With PET-OMAD-S+D3(BJ) (machine-learned potential), we obtain for monoclinic As3Sb [Pm] (at p = 2 GPa) a wavenumber of the lowest-lying optical phonon at the Brillouin zone centre (negative if imaginary) of 75.24 1/cm.